Calculated properties

Task: estimate the r²SCAN on HSE06 geometries result for Cr_{Si} in low quartz (silica) (charge 0, spin 1, about C2 symmetry, nucleus: O with 2 Si at 1.61 to 1.62 Å, 3.53 Å from the atom with the most spin, mean of 2 alike) (remark: in a test radical the isotropic part was over 25% off the all-electron value).
Answer: isotropic ¹⁷O hyperfine coupling a -0.65 MHz and axial ¹⁷O hyperfine coupling b (A∥ = a + 2b) -0.28 MHz

Q: What does r²SCAN on HSE06 geometries give for F_{O} in o-hafnium oxide in Pca21, No. 29 (charge 0, spin 1/2, on the O site with 3 Hf at a mean 2.10 Å, about C1 symmetry, nucleus: O with 4 Hf at 2.12 to 2.21 Å, 2.14 Å from the atom with the most spin) (remark: this charge is never the stable one; the electron may be partly the host's own; in a test radical the isotropic part was over 25% off the all-electron value)?
A: The isotropic ¹⁷O hyperfine coupling a is -15.5 MHz and the axial ¹⁷O hyperfine coupling b (A∥ = a + 2b) is -7.34 MHz.